Calculated properties

compound & symmetry & system & functional & result \\
\hline
In$_4$AsSb$_3$ & C2/m & (010) slab, 10.4 Å slab & r2SCAN+D3(BJ)-ATM & electronic DOS in a window of about ±0.2 eV centered on the Fermi energy 0.435 states/eV per atom \\
Heusler HoCu2In & - & - & DFT (LDA) & electronic DOS in a window of about ±0.2 eV centered on the Fermi energy 2.937 states/eV per atom; Fermi velocity averaged over the Fermi surface 0.974 10⁵ m/s; spin polarization near E$_F$ -84.34 %; maximum spin magnetic moment on a single atom 3.638 Bohr magnetons \\
NiAuSnSb & P3m1 & - & DFT (LDA) & electronic DOS in a window of about ±0.2 eV centered on the Fermi energy 0.443 states/eV per atom; Fermi velocity averaged over the Fermi surface 7.193 10⁵ m/s \\
Mg8PdAu2 & Immm & (001) surface, 12.5 Å film & r2SCAN+SOC & electronic DOS in a window of about ±0.2 eV centered on the Fermi energy 0.362 states/eV per atom \\
ScZr2N3 & P-3m1 & - & DFT-HSE06 & electronic DOS in a window of about ±0.2 eV centered on the Fermi energy 0.221 states/eV per atom \\
Ag$_2$CuAl$_2$ & R-3m & (10-11) slab, 7.4 Å slab & DFT-HSE06 & electronic DOS in a window of about ±0.2 eV centered on the Fermi energy 0.374 states/eV per atom \\
HfPt$_2$Si$_2$ & I4/mmm & (100) slab, 3.9 Å slab & DFT-r2SCAN & electronic DOS in a window of about ±0.2 eV centered on the Fermi energy 0.368 states/eV per atom \\
Ca$_3$Mg$_2$In$_3$ & Immm & (100) slab, 11.7 Å slab & DFT-PBEsol & electronic DOS in a window of about ±0.2 eV centered on the Fermi energy 0.611 states/eV per atom \\